{"formula": "gaseous WMe4⁻", "case": "doublet, anion of: tetramethyltungsten", "xc": "PBE0-D3(BJ)//ωB97X-D3(BJ)", "change in electronic energy from doublet to quartet [eV]": 0.27}
{"formula": "isolated ZnO(0001) slab of 6 cation planes built from the P6_3mc wurtzite phase", "case": "(2×2) surface cell, NH2⁻ on the positive face and H⁺ on the negative face, 2 of each added per 36 Å²", "xc": "r2SCAN+rVV10", "remark": "not checked against measurements", "tensile (+) or compressive (−) surface stress along the cell's 6.46 Å axis [N/m]": 2.09, "surface stress σs perpendicular to the 6.46 Å cell vector (negative if compressive) [N/m]": 0.09, "shear surface stress along the 6.46 Å cell edge (absolute value) [N/m]": 0.01}